Within r2SCAN with HSE06 band edges, the Mn_Hf defect in HfZr₃O₈ (space group P1, no. 1) (defect formation energy minimized over growth conditions) is found to have a formation energy for EF in the middle of the band gap of 0.75 eV.

The 193Ir Mössbauer spectrum of Hf2ZrIr (space group Cmcm) was studied in r2SCAN, where its QS(Ir) equals 5.85 mm/s, its EFG Vzz (Ir) equals 36.2 ×10²¹ V/m² and its Ir quadrupolar asymmetry parameter ηQ equals 0.55.

The 197Au Mössbauer spectrum of Pt₄AgAu₄ (space group I4/mmm, no. 139) was studied in r2SCAN, where its QS(Au) equals -0.48 mm/s, its EFG Vzz (Au) equals -4.42 ×10²¹ V/m² and its Au quadrupolar asymmetry parameter ηQ equals 0.34.

The Teᵢ defect in CdBeTe₂ (space group I4̄2d, no. 122) (defect formation energy minimized over growth conditions) was studied in r2SCAN+rVV10 with HSE06 band edges, where its E_form at the VBM (q = -2) equals 6.83 eV.